First-principles data

- TiN(100), initially bare, with N swapped for 2 O at 8.4 nm⁻², recoil ejection of TiO from the surface, TiO incl. shared ligands, outward surface-normal kick, 3 Ti-O, 1 O-Ti surface bonds, Ti 0.61 Å below the top atom, 0.71 nm² cell, 0 K: DFT-r2SCAN mean length of its Ti-O bonds to the surface (before the kick) 1.85 Å, length of its O-Ti bond to the surface (before the kick) 1.83 Å, Ti-O bond length within the group (before the kick) 1.82 Å, total Bader charge of the group (before the kick) 1.01 e, Bader charge of the kicked Ti (before the kick) 2.14 e, mean Bader charge of the O bonded to it (before the kick) -1.17 e